| formula | case | theory | mean length of its Al-O bonds to the surface (before the kick) [Å] | Bader effective charge of the struck aluminum atom before momentum transfer [e] | average net atomic charge (Bader) per O atom bonded to it before the recoil is applied [e] |
|---|---|---|---|---|---|
| bare α-Al2O3(0001) | recoil ejection of Al from the surface, PKA: outermost Al with 3 Al–O bonds to the surface, direction: outward normal, cell: 1.37 nm², temperature: 0 K | DFT-r2SCAN | 1.69 | 2.44 | -1.64 |